Computed values

PBEsol on rescaled r2SCAN geometries predicts that a suspended 0.57 nm diameter [010]-oriented nanowire of platinum silicide PtSi (space group Pnma) (6 atoms per unit cell, composition Pt₃Si₃) (remark: this method missed its lab check on elements' work functions; run without spin, though it may be magnetic) has a work function of 4.73 eV.
DFT-r2SCAN gives the B interstitial in w-AlN a distance from the B atom to its nearest neighbour, N (charge +3) of 1.50 Å, a distance from the B atom to its nearest neighbour, N (charge 0) of 1.35 Å, a distance from the B atom to its nearest neighbour, N (charge -1) of 1.41 Å, a distance from the B atom to its nearest neighbour, N (charge -2) of 1.47 Å and a distance from the B atom to its nearest neighbour, N (charge -3) of 1.57 Å.
ωB97M-V without VV10//ωB97X-D3(BJ) gives gaseous SiCl2(NHtBu) (name: (tert-butylamido)dichlorosilicon) a dipole moment of 3.10 D.
r2SCAN with HSE06 band edges gives interstitial As in HfZrO4 (space group P-1) (an ordered alloy) (remark: a lower state may be missing; such peaks were too low in GaN) an emission peak if radiative (hole capture at charge -3) of 3.03 eV.
ωB97M-V with measured sublimation enthalpies gives the reaction Ir(EtCp)(chd)(g) + 26 H2O(g) → Ir(s) + 13 CO2(g) + 69/2 H2(g) (chd: 1,3-cyclohexadiene) (remark: this method missed its lab check) a reaction enthalpy at 298 K of 10.92 eV.
PBEsol ΔSCF on r2SCAN geometries gives a pair made of an Y atom occupying a Ti lattice site and a F atom occupying an O lattice site in anatase (TiO₂) (charge 0, atom: Y with 5 O at 2.12 to 2.23 Å and 1 F at 2.25 Å, part of the defect) (remark: such values missed their lab check, which had only other elements) a core-level Y 3d binding-energy shift (relative to Y on Ti's site at charge -1) of 0.46 eV.
DFT-r2SCAN predicts that a free-standing (111) slab, 1.81 nm thick, of RuAl intermetallic (space group Pm3̄m) (21 atomic layers thick, Al-terminated top and bottom, current in the [101̄] direction at 300 K) (remark: not checked against measurements) has a ballistic conductance per width (Fermi level shifted by -0.2 eV) of 21.3 G₀/nm, a ballistic conductance per width (Fermi level shifted by -0.1 eV) of 20.3 G₀/nm, a ballistic conductance per width (Fermi level shifted by +0.1 eV) of 17.9 G₀/nm and a ballistic conductance per width (Fermi level shifted by +0.2 eV) of 15.9 G₀/nm.
RPBE//r2SCAN+rVV10 predicts that the reaction HF(g) → F(surface) + 1/2 H2(g) on initially bare InP(110), after adsorbing 16.3 F per nm² (1.47 nm² cell) (remark: r2SCAN+rVV10 missed its lab check on metals; a rebuilt layer, which a real surface needn't reach) has a mean reaction energy (from zero up to this coverage) of -0.34 eV.
rev-vdW-DF2//r2SCAN+rVV10 gives the reaction [C2H3O2]* + MoO2Br2 → Br* + [C2H3O2]MoO2Br at a full inhibitor layer of acetic acid (bound by AcOH + NH2* → C2H3O2* + NH3; 4.3 per nm²), less one molecule per cell, on NH₂/NH-terminated amorphous Si₃N₄ (4.3 NH₂/nm², 4.3 NH/nm²) (simulation cell cross-section 1.16 nm²) (remark: not checked against measurements; from a constrained structure, not a true saddle; its edge-sharing tetrahedra may be unusually reactive; one patch of a glass that a learned potential made; the slab has a lower form) a transition-state energy (relative to the separated reactants) of 0.88 eV and an activation barrier (from the adsorbed state) of 1.95 eV.
DFT-PBEsol gives the diamond-structure Ge asymmetric tilt GB (Σ = 3, GB planes (111̄) and (1̄1̄5), tilt axis [11̄0]) (remark: not checked against measurements; may depend on the cell's size) a grain boundary energy of 0.523 J/m².
RPBE gives an Mo self-adatom at a close-packed step on Mo(110), Si impurities filling alternate edge positions (remark: the same calculation in r2SCAN+rVV10 missed its lab check on barriers; the adatom is metastable, as it's lower once it enters or rearranges the surface; the added element's arrangement is assumed) a hopping barrier on the upper terrace of 0.584 eV, a hopping barrier along the step's foot of 0.675 eV, a barrier for descending the step by a hop, from its upper edge of 1.551 eV, a Ehrlich-Schwoebel barrier by a hop (descent saddle less terrace saddle) of 1.590 eV, a barrier for descending the step by exchange, from its upper edge of 0.719 eV and a Ehrlich-Schwoebel barrier by exchange (descent saddle less terrace saddle) of 0.757 eV.
HSE06 ΔSCF on r2SCAN geometries gives an O atom (of a hydroxyl; neighbours In at 2.20 Å (which has 6 O), Zn at 2.23 Å (4 O), In at 2.33 Å (6 O); H at 0.974 Å; 0.97 Å from the defect) at interstitial H (charge +1; as a hydroxyl; nearest metals In at 2.6 Å, Zn at 2.6 Å, In at 2.7 Å, In at 2.8 Å and Ga at 3.2 Å) in a-InGaZnO (In:Ga:Zn = 4:1:1) (remark: a learned potential made the glass; without the cell's charged background, about 0.2 eV higher per unit of positive charge) a core-level O 1s binding-energy shift (relative to its element's mean in the defect-free film) of 2.11 eV.
RPBE gives H_i at the Σ5(210)[001] STGB in L1_2 Al₃Sc (solute coverage 0.89 atoms/nm²) (remark: not checked against measurements) a segregation energy from the same sort of site in bulk Al3Sc (negative if bound) (most stable site) of -0.45 eV.
r2SCAN+rVV10 gives the etch step *HfF + HF(g) → *HfF-F + H (on 1 O) (HF splitting its H-F bond; once the site has reacted with 1 HF) on bare monoclinic HfO2(-111) (1.31 nm² cell) a length of the new Hf-F bond in the product of 2.26 Å.
HSE06 (relaxed in HSE06) predicts that O-site Cl in amorphous In-Zn mixed oxide ([In]:[Zn] = 1:3) (remark: a learned potential made the glass; not checked against measurements; some sites trap no further electrons; some of its traps are shallow in r2SCAN, and may ionise in a larger cell) has a standard deviation over sites of the transition level (+1/-1) of 0.41 eV.
DFT (LDA) predicts that t-phase ZrO₂ (space group P42/nmc) with 6.25 cation% Gd and 6.25 cation% Nb (fully relaxed Zr₂₈Gd₂Nb₂O₆₄ supercell, one special quasi-random structure) (remark: the same calculation in r2SCAN+rVV10 missed its lab check) has a mean static permittivity (at fixed strain) of 38.4, a lowest principal static permittivity (at fixed strain) of 25.1, a middle principal static permittivity (at fixed strain) of 36.3 and a highest principal static permittivity (at fixed strain) of 54.0.
DFT-r2SCAN predicts that an O atom (bonded to 2 In and 2 Ga; 3.34 Å from the defect) at interstitial H (charge -1; as a hydroxyl; nearest metals Ga at 2.5 Å, In at 2.5 Å, Ga at 2.5 Å, Ga at 2.8 Å and In at 2.9 Å) in amorphous InGaO_x (In/Ga = 1/5) (remark: not checked against measurements; a learned potential made the glass; metals trap two of the electrons, and in HSE06 such forms are almost never as stable as charge +1; without the cell's charged background, about 0.2 eV higher per unit of positive charge; with the core hole its sign may differ) has an initial-state O 1s binding-energy shift (relative to its element's mean in the defect-free film) of 0.24 eV and an initial-state O 1s binding-energy shift (relative to the same atom without the defect) of 0.06 eV.
r2SCAN+rVV10 predicts that the etch reaction 1/2 In2O3(s) + 3 Htfac(g) → In(tfac)3(g) + 1.5 H2O(g) (tfac = trifluoroacetylacetonate) of solid In₂O₃ (space group Ia-3) has an overall reaction energy per atom removed of -0.04 eV.
r2SCAN+rVV10//rev-vdW-DF2 gives the reaction RuF* → Ru* + F* on Ru(0001) precovered with 9.8 NH per nm² (1.02 nm² cell) (remark: the same calculation in rev-vdW-DF2 missed its lab check on clean surfaces' barriers; the barrier may be too high, as the path starts above the reactants' lowest state) an activation barrier from the adsorbed reactant of 1.52 eV and an energy of the transition state less that on the clean surface, both relative to the gas of 1.42 eV.
r2SCAN+rVV10//PBE0-D3(BJ) predicts that the gas-phase reaction Si(CH3)3(N(C(CH3)(NCH(CH3)2))(CH(CH3)2)) → Si(CH3)3(N(C(CH3)(NH))(CH(CH3)2)) + CH3CHCH2 (remark: the same calculation in ωB97M-V missed its lab check on main-group barriers) has an activation enthalpy at 298 K (one step) of 250.1 kJ/mol.
RPBE on rescaled r2SCAN geometries gives a free-standing (111) slab, 0.69 nm thick, of Al (space group Fm3̄m) (3 atomic layers thick, top surface covered by an ordered fluorine overlayer at 7.3 atoms nm⁻², T = 300 K, current ∥ [101̄]) (remark: not checked against measurements; partly reconstructed from the ideal cut) a ballistic conductance per width (Fermi level shifted by -0.2 eV) of 12.9 G₀/nm, a ballistic conductance per width (Fermi level shifted by -0.1 eV) of 13.4 G₀/nm, a ballistic conductance per width (Fermi level shifted by +0.1 eV) of 13.8 G₀/nm and a ballistic conductance per width (Fermi level shifted by +0.2 eV) of 14.1 G₀/nm.
rev-vdW-DF2 gives the reaction CO* → C* + O* on Al/Ni-terminated NiAl(110) precovered with 4.3 CO per nm² (cell cross-section 0.94 nm^2) (remark: not checked against measurements) a reaction energy (each species adsorbed separately) of -0.40 eV.
r2SCAN on HSE06 geometries predicts that Fe on Al's site in alpha-Al2O3 (space group R-3c) (charge -1, spin 2, about C1 symmetry, nucleus: O with 3 Al at 1.80 to 1.91 Å and 1 Fe at 2.01 Å, 2.01 Å from the atom with the most spin) has a quadrupole coupling eQVzz/h of ¹⁷O of 2.07 MHz and a net spin on the atom (in its Voronoi cell) of 0.053 electrons.
DFT-r2SCAN predicts that the cerium oxide CeO₂ (space group Fm3̄m) (fluorite structure, uniaxial tension along [111], all other stress components relaxed) has a stiffness of the softest long-wavelength acoustic wave (at 12.5% tensile strain) of 18.6 GPa.